We ran r2SCAN+rVV10 on a N atom occupying an O lattice site (N_{O}) (3-fold site) in Sr2Ta2O7 (strontium pyrotantalate) (space group C2/m) (substituted fraction x = 1/21) and found that its calculated widest band gap in the vicinity of the Fermi level is 2.560 eV and its calculated HOMO-LUMO gap is 1.320 eV. In the lab, undoped Sr2Ta2O7 (Cmcm) shows a band gap of 4.6 eV (powder). When the Y3PTe2 (10-10) surface (space group P-3m1) (t_film = 14.3 Å) is calculated with HSE06, the mean density of states in a window of roughly ±0.2 eV centred on EF is 0.370 states/eV per atom. When NaAgGaAlO4 (space group I-4) is calculated with CAM-B3LYP (remark: doubtful: the cell and its end members may not have kept one structure), the ΔH_mix relative to Ag2GaAlO4 (I-4) and Na2GaAlO4 (I-4) is -1.502 meV/atom. We ran PBEsol on a neutral O interstitial defect (O_{i}) in intermetallic Au2Ag (space group I4/mmm) (supercell of 27 atoms, under silver-rich conditions) (remark: doubtful) and found that its ΔEf is 1.1 eV. We ran BEEF-vdW on the intermetallic CoPt (11-20) surface (space group R3m) (t_film = 4.0 Å) and found that its mean density of states in a window of roughly ±0.2 eV centred on EF is 1.332 states/eV per atom, its spin polarization ratio near the Fermi energy is -63.95 % and its maximum atom-resolved spin moment is 2.066 Bohr magnetons. When the BaIr2BAs (100) surface (space group I4mm) (t_film = 9.9 Å) is calculated with r2SCAN+SOC (remark: doubtful: it includes the strain energy of another functional's geometry), the surface energy is 1.2 J/m². When Pb2Sn4Zn2SeS7 (space group P1) is calculated with HSE06 (remark: doubtful: it includes the strain energy of another functional's geometry), the ΔH_mix relative to PbSn2ZnS4 (Cm) and PbSn2ZnSe4 (Cm) is 1.262 meV/atom. We ran PBEsol on a Pt atom occupying an Ag lattice site (Pt_{Ag}) (next to 5 Ag, 4 Sc and 1 Ti) in intermetallic ScTiAg4 (space group P4/mmm) (substituted fraction x = 1/16) and found that its mean density of states in a window of roughly ±0.4 eV centred on EF is 0.517 states/eV per atom, its spin polarization ratio near the Fermi energy is 13.10 %, its net magnetic moment of the simulation cell (spin only) is 2.287 Bohr magnetons and its maximum atom-resolved spin moment is 0.474 Bohr magnetons. We ran r2SCAN on a neutral Mg vacancy (site 1 of 3) in CsMg3CdAs3 (space group Pmm2) (32-atom cell) and found that its calculated widest band gap in the vicinity of the Fermi level is 1.592 eV and its calculated HOMO-LUMO gap is 0.000 eV. When intermetallic Ta4TiRu7 (space group P3m1) is calculated with MS0 (remark: doubtful: it includes the strain energy of another functional's geometry), the ΔH_mix relative to Ti5Ru7 (P-3m1) and Ta5Ru7 (P-3m1) is 5.952 meV/atom. We ran r2SCAN+D4 on a Cl atom occupying a F lattice site (Cl_{F}) (2-fold site) in sodium silver thallium fluoride NaAgTl2F6 (space group R3) (substituted fraction x = 1/18) (remark: doubtful: it includes the strain energy of another functional's geometry) and found that its substitution energy E_sub is 1.4 eV. When the (110) face of scandium copper tin sulfide ScCuSnS3 (space group Cmc21) (t_film = 3.6 Å) is calculated with r2SCAN+SOC, the calculated band gap is 1.8 eV. We ran optB88-vdW on a neutral Al vacancy (Vac_{Al}) in magnesium vanadium aluminum carbide MgV4AlC2 (space group P-6m2) (32-atom simulation cell, with respect to the elemental phases) (remark: doubtful: it includes the strain energy of another functional's geometry) and found that its ΔEf is 2.8 eV. When substitutional Cu (Cu_{Cr}) (12-fold site) in δ-chromium (substituted fraction x = 1/32) is calculated with BEEF-vdW, the mean density of states in a window of roughly ±0.4 eV centred on EF is 0.905 states/eV per atom. When Ti2PtSi2 (space group P4/mbm) is calculated with HSE12s, the calculated band gap is 0.0 eV. When intermetallic Ru4CoAl5 (space group P4/mmm) is calculated with r2SCAN, the formation energy per atom is -0.7 eV per atom. When the (001) face of Ag4SiO4 (silver orthosilicate) (space group P42/n) (t_film = 9.3 Å) is calculated with r2SCAN, the ionization potential is 6.4 eV. We ran HSE06 on a Bi atom occupying a Ge lattice site (Bi_{Ge}) in calcium silver germanide Ca4Ag3Ge (space group R-3m) (substituted fraction x = 1/4) and found that its substitution energy E_sub is -0.6 eV. We ran SevenNet-0 (machine-learned potential) on Ir2O2F3 (space group C2/c) and found that its incompressibility is 102 GPa. We ran PBEsol on the (110) face of barium tin niobium oxide BaSnNb2O8 (space group C2/m) (t_film = 10.0 Å) and found that its calculated smallest valence-to-conduction band gap at the same k-point is 3.705 eV. We ran HSE12s on a 2D sheet of AsSe2 (space group C2/m) (number of layers: 5) and found that its ionization potential is 5.4 eV. When an Ir atom occupying a Mg lattice site (Ir_{Mg}) in β-magnesium silicide (substituted fraction x = 1/32) is calculated with PBEsol (remark: doubtful: the moment doesn't fit the electron count, so bands are partly filled on this k-mesh), the net magnetic moment of the simulation cell (spin only) is 0.773 Bohr magnetons and the maximum atom-resolved spin moment is 0.182 Bohr magnetons. We ran r2SCAN+SOC on the intermetallic Pd5Au7 (100) surface (space group C2/m) (t_film = 12.8 Å) and found that its WF is 5.2 eV. When Rh4P4SeS3 (space group R3) is calculated with HSE06, the calculated band gap is 2.2 eV.